DFT results

| Formula | Theory | Remark | Ea from the adsorbed reactant [eV] |
|---|---|---|---|
| formation of AlF* and N(CH3)2* from Al(N(CH3)2)F* on the Al3Ti(110) surface terminated by aluminum | optB88-vdW//rev-vdW-DF2 | the same calculation in rev-vdW-DF2 missed its lab check | 0.95 |
| SiH3SiHSiH3(a) → SiH3SiH(a) + SiH3(a) on the (110) face of CsCl-prototype RuSi terminated by both Ru and Si | r2SCAN+rVV10//rev-vdW-DF2 | the same calculation in rev-vdW-DF2 missed its lab check; a bond is so stretched that an adsorbate may be little more than its pieces; the surface itself rearranges; only an estimate, as no saddle converged | 0.70 |
| the reaction CH3NCH* → CH3NC* + H* on Ru(0001) | optB88-vdW//rev-vdW-DF2 | the same calculation in rev-vdW-DF2 missed its lab check | 0.79 |
| elementary step CH2C(O)CHC(CH)O* + * → CH2C(O)CHC(C)O* + H* on Mo(111) | rev-vdW-DF2 | this method missed its lab check | 0.28 |